Computed values

Within r2SCAN+rVV10//rev-vdW-DF2, the decomposition of surface-bound O3 to surface-bound O2 and O on Ir(211) already carrying 9.1 O adatoms per nm² (in-plane cell area 1.09 nm²) (remark: the same calculation in rev-vdW-DF2 missed its lab check on clean surfaces' barriers; the layer rearranges into a higher form than its reference, and a lower one may exist; the layer has a lower arrangement that the search missed; the search may have missed a lower arrangement of the layer; no saddle, as the path falls straight to the products) is found to have a ΔE from the separately adsorbed products to the top of the proposed path of 2.88 eV. SiH4* → SiH3* + H* on CsCl-type RuSi(110), Ru/Si termination, 16.5 Ru per nm² precoverage (in-plane cell area 0.97 nm²) was studied in optB88-vdW//rev-vdW-DF2 (remark: the same calculation in rev-vdW-DF2 missed its lab check on clean surfaces' barriers; the program warned about an electronic state; no saddle, as the path falls straight to the products; a reactant or product has no intact minimum; further bonds break past the saddle), where its ΔE from the separately adsorbed products to the top of the proposed path equals 0.21 eV and its highest energy on the proposed pathway, relative to the vapour-phase reactant equals -2.46 eV.